| crystal | space group | case | method | remark | result |
|---|---|---|---|---|---|
| (0001)-oriented α-Al2O3 with a hydroxylated surface (15.3 bridging OH sites/nm²) | - | ordered monolayer of the aminosilane C10H12F5NSi (O-H* + R-SiMe2(NMe2) → O-SiMe2R* + HNMe2, R = pentafluorophenyl), coverage 3.41 molecules nm⁻², 2 per surface cell | optB88-vdW on rev-vdW-DF2 geometries | this kind of calculation missed its lab check; such changes were mostly too negative; includes a rearrangement of the surface | surface-dipole contribution to the work function change on coating (vacuum-level step, no band bending) 2.82 eV |
| bulk zinc blende (F-43m) GaN | - | - | PBEsol on r2SCAN+rVV10 geometries | not checked against measurements | energy referenced to the bulk hexagonal wurtzite (P63mc) crystal 11.9 meV per cation |
| gaseous ZrF2(OH) | - | name: difluoro(hydroxo)zirconium | G0W0@ωB97X-D3(BJ)//ωB97X-D3(BJ) | not checked against measurements | IE of occupied level 7, numbered from the top with degenerate levels merged 30.4 eV; IE of occupied level 8, numbered from the top with degenerate levels merged 34.2 eV; IE of occupied level 9, numbered from the top with degenerate levels merged 35.2 eV; IE of occupied level 10, numbered from the top with degenerate levels merged 37.4 eV; IE of occupied level 11, numbered from the top with degenerate levels merged 38.5 eV; IE of occupied level 12, numbered from the top with degenerate levels merged 39.3 eV |
| Ni segregant at the N-terminated Rh(111)/WC-type TaN(0001) coincidence interface | - | interfacial solute density of one atom per 1.00 nm², 16:13 surface cells in coincidence at 13.9°, TaN side strained by 1.5% and 1.5% | GGA-PBEsol | the same calculation in r2SCAN missed its lab check; an idealized interface, with no sites tried inside the TaN; the fracture surfaces are metastable | ΔW_sep per solute atom (Rice-Wang), solute on the Rh fracture surface, negative for embrittlement 0.35 eV |
| antimony-doped InAs (F-43m) with a dopant concentration of 5.6×10²⁰ atoms/cm³ (3.12% of the arsenic replaced) | - | periodic dopant array, charge state q = 0, cell fixed to the undoped r2SCAN+rVV10 lattice, no SOC | LAK on r2SCAN geometries | not checked against measurements | conduction-band velocity normalised to the undoped value, after correction for supercell folding, at the energy to which one electron per dopant would fill the band 1; spectral weight retained by the unfolded CB at the energy that one electron per dopant would fill it to 97 %; Sb-projected weight of the conduction band at the E_F expected for one electron per dopant 1.3 %; conduction-band character from the original atom on the dopant site before substitution, at the one-electron-per-dopant Fermi level 1.2 % |
| amorphous indium-zinc oxide (2:1 In:Zn) | - | O atom (neighbours Zn at 1.94 Å (which has 4 O), In at 2.17 Å (5 O), In at 2.28 Å (5 O), In at 2.33 Å (5 O)), pristine structure from quench run 3, 1 eV line broadening, absolute energy scale set by the measured peak of ZnO | r2SCAN with a full core hole | not checked against measurements; a learned potential made the glass | O K-edge σ_abs at peak 1 of 5 0.94 Mb; O K-edge XANES peak height (absolute cross section, 2nd of 5 peaks) 0.82 Mb; photoabsorption cross-section σ at the 3rd of 5 O K-edge peaks 0.57 Mb; O K-edge XAS intensity at the top of peak 4 of 5 (as a cross section) 0.56 Mb; O K-edge XAS intensity at the top of peak 5 of 5 (as a cross section) 0.32 Mb |
| amorphous indium-gallium oxide (3:1 In:Ga) | - | O atom (bonded to 2 In and 1 Ga at 1.96 to 2.13 Å), undefected host, quenched structure no. 8 | r2SCAN with semicore states | such values missed their lab check; a learned potential made the glass | ¹⁷O C_Q 4.86 MHz |
| gaseous CoHCl2 | - | name: dichlorohydridocobalt | binary-encounter-Bethe (BEB) theory on G0W0 levels//ωB97X-D3(BJ) | not checked against measurements | total cross section for ionization by electron impact at 100 eV 9.99 Å²; total cross section for ionization by electron impact at 200 eV 8.39 Å²; total cross section for ionization by electron impact at 500 eV 5.25 Å²; total cross section for ionization by electron impact at 1000 eV 3.28 Å² |
| w-AlN | - | B_Al-Zr_Al associate, charge -1, Cs symmetry, local vibrational mode: the highest of 2, mainly a stretch of N-B | PBEsol at r2SCAN's lattice | - | ν_harm 1100 cm^-1 |
| elementary step MoI3* → MoI2* + I* on Si-terminated MoSi2(10-11) (hexagonal phase) | - | - | RPBE//rev-vdW-DF2 | this method puts whole depositions too far uphill; the surface itself rearranges | energy of reaction with all species adsorbed separately -0.53 eV |
| MgO | Fm-3m | Al on Mg's site next to N on O's site, in its lowest form at each charge | DD-r2SCAN | the pair may not be bound; not checked against measurements | relaxation volume at charge +2, Fermi level at the top of the valence band 2.9 Å3; relaxation volume in charge state +2 with the Fermi level at the conduction band minimum 23.6 Å3 |
| monoclinic HfO2 with a fluorinated (001) face carrying bridging fluorine at an areal density of 7.6 nm⁻² | - | C atom (bonded to 3 F and C; C-F 1.33 to 1.37 Å, C-C 1.52 Å) of intact adsorbed hexafluoroacetylacetone (enol), adsorbed at a surface density of 0.95 × 10¹⁴ per cm² | HSE06 ΔSCF on r2SCAN+rVV10 geometries | not checked against measurements; one of several forms of this termination; the surface is metastable, as it has a lower form; at best metastable, as a reacted form is lower | C 1s core-level shift (CLS) referenced to C in gas-phase hfacH bound to 3 F and C with bond lengths to heavy atoms of 1.32, 1.34, 1.35 and 1.54 Å -1.13 eV |
| a single Ta adatom at an A step (with a square microfacet) of Cu(111) | - | - | GGA-PBEsol | the adatom is metastable, as it's lower once it enters or rearranges the surface; functionals disagree on its spin | energy at the lower step edge relative to the terrace -1.306 eV |
| a shorted capacitor of polar (Pca21) HfO2 (111) between Ru(0001) electrodes | - | 6 cation planes thick, hcp Ru strained to fit the film, abrupt single-domain model, polarization counted from cubic fluorite, with 1/2 O added and 1/2 H added for each outermost cation at its top interface | LDA on r2SCAN+rVV10 geometries | not checked against measurements; such voltages were far off in lab checks, mostly with the wrong sign | built-in potential difference at zero D field (electron SBH, top minus bottom) 0.17 V |
| amorphous indium-gallium oxide (1:5 In:Ga) | - | O atom (bonded to 3 Ga at 1.86 to 2.09 Å), undefected host, quenched structure no. 4 | LAK on r2SCAN geometries | such values missed their lab check; a learned potential made the glass | ¹⁷O C_Q 6.68 MHz |
| Ga dangling bond (backed by three N) with added SH near the interface of Al2O3 on Al0.25Ga0.75N(0001) | - | 0.8 Å deep in Al0.25Ga0.75N, interface 1, Ga-face (0001) Al0.25Ga0.75N/Al2O3 | HSE | one site in one model; the passivant also bonds to other atoms; the passivant doesn't stay bonded at the defect; the defect moves or rebonds away from this site; its depth differs with its charge; this method missed its lab check | A_iso(33S) of the atom with the highest spin population, q = +1 32.7 MHz |
| O3 on the TMM-covered Ru(0001) surface (2.0 TMM nm⁻²) | - | 1.02 nm² cell, tmm: trimethylenemethane | rev-vdW-DF2 | an adsorbed state may be short-lived; it may split as it lands | smallest bond length between O of the adsorbate and Ru of the surface 1.96 Å; longest O-O bond length in the adsorbate 1.45 Å |
| Ta2N | P-31m | migration of the phosphorus interstitial, resting configuration: P substituting for N, displaced N atom pushed off its site, minimum-diffusivity direction [001] | PBEsol + harmonic transition-state theory on rescaled r2SCAN geometries and vibrations | not checked against measurements; the lowest interstitial has a host atom off its site, which may take a high barrier to reach; in the undisturbed crystal it would dissolve less, bind to vacancies more strongly and perhaps move faster; one saddle of the network is mostly a move of host atoms, with an assumed prefactor; reaching this path from the most stable site may cost more | log₁₀ D (D in m²/s) at 100 °C -51.2; log₁₀ D (D in m²/s) at 400 °C -31.3; log₁₀ D (D in m²/s) at 800 °C -22.0; apparent activation energy of the diffusion coefficient at 400 °C 3.32 eV; log₁₀[D₀/(m² s⁻¹)] at 400 °C -6.5 |
| Si(001)-(2×1):H surface, apart from the reacting sites | - | reaction Si2Cl6(g) → Si2Cl5* + Cl* (dissociative adsorption) at neighbouring atoms of two dimers in one row (bare Si and bare Si), lateral cell area of 2.36 nm² | transition-state theory on r2SCAN+rVV10 | this method missed its lab check on barriers | log10 of the rate coefficient in s⁻¹ for crossing the barrier out of the adsorbed state at 800 °C 10.8; log10 of the rate coefficient in s⁻¹ for crossing the barrier out of the adsorbed state at 1000 °C 11.0 |
| near-interface oxygen vacancy in a-Al2O3/a-SiO2 | - | in the amorphous Al2O3, 1.2 Å away from interface 1 | HSE | one site in one model; the glass itself may hold the carrier; the defect moves or rebonds away from this site; this method missed its lab check | ε(0/-2) − E_VBM, a-Al2O3 5.06 eV |
| monoclinic ZrO2 | P2_1/c | Nb_Zr-V_O associate, charge -1, spin 1, on the O site with 4 Zr at a mean 2.21 Å, about C1 symmetry, nucleus: O with 3 Zr at 2.05 to 2.15 Å, 3.58 Å from the atom with the most spin | HSE | - | PAW-sphere p spin population of the atom 0.012 electrons |
| thermal ALD of NiSi on Ni/Si-terminated NiSi(010) (axes b < a < c) from Ni(CH2CHCH2)2, then Si2Cl6, then H2 | - | doses: 10 Pa for 2 s then 100 Pa for 10 s then 100 Pa for 10 s, with 5 s purges | a mean-field microkinetic model on optB88-vdW//rev-vdW-DF2 (worse than guessing on published processes) | this model missed its lab check; growth from the precursor alone may be false; the precursor already loosens a ligand as it lands; the model has no sink for the precursor's carbon, so any that stays limits growth; saturation is unsure, as dense layers rebuild the surface; no growth of NiSi, with solid C favoured; that may be false, as this functional puts deposition too far uphill | net growth per cycle of nickel at a deposition temperature of 100 °C 0.087 atoms/nm²; net growth per cycle of silicon at a deposition temperature of 100 °C 0.00 atoms/nm² |
| rhenium in place of an copper atom in amorphous Cu50Zr50 | - | mean of the per-site values | RPBE on r2SCAN geometries | not checked against measurements; a learned potential made the glass; only 1 site gave a value; sites were chosen for an easy hop of the host's atom | binding energy of the solute–V_Cu pair at neighbouring sites (positive = bound) 0.14 eV |
| one adsorbed Au atom on an Mo(211) substrate | - | - | GGA-PBEsol | the same calculation in r2SCAN+rVV10 missed its lab check on barriers | lowest hopping diffusion barrier 0.247 eV |